* atomic N on the Si-terminated C49-TiSi2(021) surface, axes a < c < b, the most weakly bound atom of an adsorbed layer of 4.9 N atoms/nm² (4 per cell), with the others left on the surface, most stable site: rev-vdW-DF2 (remark: the real surface would probably be partly covered by its own adatoms) largest displacement of a host atom (in the cell, from all its N atoms together) 0.36 Å, strain energy of the host lattice (in the cell, from all its N atoms together) 1.05 eV
* the transition state for diffusion of O into the Ni/Si-terminated NiSi(010) surface, axes b < a < c, the most weakly bound atom of an adsorbed layer of 10.4 O atoms/nm² (6 per cell), with the others left on the surface, between its most stable site up to 2.15 Å deep and that 2.15 to 4.3 Å deep: rev-vdW-DF2 largest displacement of a host atom (in the cell, from all its O atoms together) 1.26 Å, strain energy of the host lattice (in the cell, from all its O atoms together) 4.16 eV